Calculated properties

compound; space group; system; method; remark; result
Ag₂MgSnSe₄; I-4; -; r2SCAN+rVV10 and r2SCAN; -; "strongest infrared line wavenumber 284 cm-1; intensity of the strongest IR band 409 km/mol; total infrared absorption intensity 1313 km/mol; maximum polar LO phonon wavenumber 298 cm-1"
Ba3Sr3NbO8; R-3m; at 300 K; r²SCAN; "metallic, and in good metals electrons carry most of the heat; the lattice part leaves out scattering by electrons, so may be too high"; "a-axis phonon thermal conductivity κ_ph 1.3 W/m-K; κ_L,b 1.3 W/m-K; κ_lat (c axis) 1.6 W/m-K"